[GGA-PBEsol] tetragonal AcAgOSe [P4/nmm]: energy of formation = -2.02 eV/atom
[EAM (force field)] orthorhombic TaPt2 intermetallic [Immm], under 12 GPa pressure (remark: without LO-TO splitting): top optical phonon = 155 cm-1
[HSE] tetragonal lanthanum rhodium zinc germanide (La2Rh4ZnGe3) [P-4m2]: energy of formation = -1.01 eV/atom
[SevenNet-0 (machine-learned potential)] Nb2CrMo3 [R-3m]: transverse speed of sound in a polycrystal = 1.800 km/s, elastic Debye temperature = 239.7 K
[GGA-PBEsol] antiperovskite La3AlC: volume = 27.0 Å³/atom
[GGA-PBEsol] tetragonal tantalum titanium niobium silicide (TaTiNb4Si4) [P4/m] (remark: without LO-TO splitting): top optical phonon = 482 cm-1
[HSE] orthorhombic cesium lithium copper bromide (CsLiCu2Br4) [I222], -1% [100] uniaxial strain: calculated smallest direct gap = 4.297 eV
[GGA-PBEsol] rhombohedral InAlPAs [R3m], biaxial ε_∥ = +0.5%, (0001) plane: lowest optical phonon at the zone centre (negative if imaginary) = 60.29 cm⁻¹, mean lattice thermal conductivity at 300 K = 31.24 W/(m K), lattice thermal conductivity across the c axis at 300 K = 33.68 W/(m K), lattice thermal conductivity along the c axis at 300 K = 26.36 W/(m K), mean lattice thermal conductivity at 300 K with a single isotope of each element = 31.33 W/(m K)
[HSE12] orthorhombic Ta4ZnPd5 intermetallic [Cmmm]: volume = 15.8 Å³/atom
[MACE-MPA-0 (machine-learned potential)] Ca2AlAsO6 [Fm-3m] (remark: without LO-TO splitting): top optical phonon = 821 cm-1
[SevenNet-l3i5 (machine-learned potential)] tetragonal yttrium silver oxide (YAgO) [P4/nmm]: volume = 19.3 Å³/atom
[BEEF-vdW] trigonal PbZn3Se3Te [P3m1]: energy of formation = -0.53 eV/atom
[GGA-PBEsol] orthorhombic cesium rubidium tin fluoride (CsRbSn2F6) [Amm2] (remark: doubtful): mean electron mass = 0.77 m_e
[MS-PBEl] AgCo2Al3 [P4/mmm]: energy of formation = -0.46 eV/atom
[HISS+SOC] cubic MgAl3 intermetallic [Pm-3m], fixed MgGa3 cell: density of states within about 0.2 eV of the Fermi level = 0.268 states/eV per atom
[PET-MAD-S 1.6 (machine-learned potential)] orthorhombic zinc hafnium oxide (Zn2HfO4) [Pbam] (remark: without LO-TO splitting): top optical phonon = 709 cm-1